First-principles data

Crystal	Space group	Case	Theory	Remark	Result	expt.
bismuth magnesium aluminum telluride BiMg2AlTe2	P3m1, trigonal	start: r²SCAN, carriers: holes	G0W0@r²SCAN	or more	m_h* (G0W0, heaviest direction) 50 m_e	-
yttrium magnesium silicide YMg2Si2	P4/mmm, tetragonal	-	r²SCAN	-	ρ 3.19 g cm⁻³; energy relative to competing phases 64 meV/atom; cohesive energy per atom 3.80 eV/atom; electronic DOS g(E_F) 0.31 per eV per atom	-
Li2SiO3 (lithium metasilicate)	Cmc2_1, orthorhombic	-	DD-r²SCANH	-	theoretical band gap 9.62 eV	-
antiperovskite Y3AlC	-	-	r²SCAN	-	mean atomic volume 23.3 A^3/atom	-
Cu2Si3B2S10	C222	-	r²SCAN	-	theoretical min. direct gap 2.28 eV	-
Mo10Si5P	I422, tetragonal	-	r²SCAN	-	mean atomic volume 14.1 A^3/atom	-
rhombohedral BaTiO3	R3m	(21-31) surface	r²SCAN	-	surface energy γ 1.15 J/m^2	-
V2CSb	P63/mmc	-	r²SCAN	-	ρ 7.18 g cm⁻³; energy relative to competing phases 124 meV/atom; cohesive energy per atom 5.23 eV/atom; electronic DOS g(E_F) 0.43 per eV per atom	-
Ga13O6Se9	C2	gap: HSE06, wavelength: 236, period: 100, width: 30, height: 150	Meep, on r²SCAN with the gap of HSE06	-	wire-grid polarizer extinction ratio at 236 nm 43.6 dB; wire-grid transmittance T at λ = 236 nm 32 %	-
RbBa2TiO4F	I4/mcm, tetragonal	(110)-oriented surface	r²SCAN	-	surface energy γ 0.69 J/m^2	-
cobalt beryllium boride Co2Be9B	R3m, rhombohedral	spin-orbit: if heavy	phonons alone in r²SCAN, at 300 K	-	electron-phonon resistivity ρ_e-ph at T = 300 K 20.78 μΩ cm; electron λ_mfp (300 K, r2SCAN, any SOC correction applied) 9.7 nm	-
PbS2 (lead(IV) sulfide)	Pa-3, cubic	-	HSE06 with spin-orbit coupling	-	E_g,dir − E_g (HSE06+SOC) 0.00 eV; E_g(HSE06) − E_g(HSE06+SOC) 0.42 eV	-
W2Si3As3SeS3	P-6, hexagonal	-	r²SCAN+rVV10	-	magnetic moment per atom 0.00 μB/atom	-
sodium nickel titanium oxide Na2NiTiO4	Pbcm, orthorhombic	-	r²SCAN+U	-	maximum local moment m_max 1.68 μB; J_s 0.00 T; ferromagnetic stabilization energy relative to the lowest competing magnetic order -2 meV per magnetic atom	-
Mg2TiAlB8	Pmmm	spin-orbit: if heavy	phonons alone in r²SCAN, at 300 K	-	electron-phonon resistivity ρ_e-ph at T = 300 K 12.50 μΩ cm; electron λ_mfp (300 K, r2SCAN, any SOC correction applied) 18.1 nm	-
lutetium cobalt manganese oxide Lu2CoMnO6	P2_1/c, monoclinic	-	r²SCAN+U	-	ρ 8.72 g cm⁻³; energy relative to competing phases -3 meV/atom	-
kyawthuite (bismuth antimonate)	-	(100)-oriented surface	r²SCAN	-	surface energy γ 0.74 J/m^2	-
palladium mercury arsenide PdHgAs	I4/mmm, tetragonal	(101)-oriented surface	GGA-PBEsol	-	surface energy γ 0.75 J/m^2	-
BiSn4PTe4	Cm	-	r²SCAN	-	magnetic moment per atom 0.00 μB/atom	-
BeGeN2	Pmc2_1, orthorhombic	-	r²SCAN+rVV10	-	κ_lat along the a axis at 300 K from the phonon Boltzmann equation in r2SCAN 134.73 W/m·K; BTE-calculated b-direction phonon thermal conductivity κ_ph at 300 K in r2SCAN 69.71 W/m·K; lattice thermal conductivity along [001] at 300 K obtained by solving the BTE with r2SCAN force constants 72.57 W/m·K; phonon mean-free-path at a normalised accumulated thermal conductivity of 0.5 at 300 K (Peierls–Boltzmann equation, r²SCAN) 211.5 nm; direction-averaged phonon thermal conductivity of the isotopically pure crystal at 300 K from the Boltzmann transport equation with r2SCAN 116.10 W/m·K; Γ_4ph/Γ_total of heat-carrying phonons at 300 K (r2SCAN, BTE) 1.0 %	-
CuO (cupric oxide)	Pbam, orthorhombic	-	r²SCAN+U	-	maximum local moment m_max 0.64 μB; J_s 0.00 T; ferromagnetic stabilization energy relative to the lowest competing magnetic order -47 meV per magnetic atom	CuO (C2/c): ordered moment 0.65 μB (for Cu)
Cu4Ge2HI4Br	P-3m1, trigonal	-	an independent-particle absorption spectrum (r²SCAN, shifted to HSE06's gap)	-	theoretical absorption onset relative to the band gap 0.00 eV; birefringence at 589 nm 0.036; index of refraction n for 589 nm light 2.57	-
Bi2(CO3)F4	Ama2, orthorhombic	-	HSE06 with spin-orbit coupling	-	HSE06+SOC band gap 4.71 eV; valence-band-edge spin splitting calculated with HSE06 14 meV; conduction-band-edge spin splitting calculated with HSE06 9 meV; HSE06 linear spin-splitting constant α_CBM 0.15 eV Å; HSE06 Rashba fraction of the CBM spin texture 18 %; single-axis share of the spin texture at the conduction band minimum in HSE06 88 %	-
Y2Sc2Zr2BeB11	P-6m2, hexagonal	-	r²SCAN	-	theoretical band gap 0.00 eV	-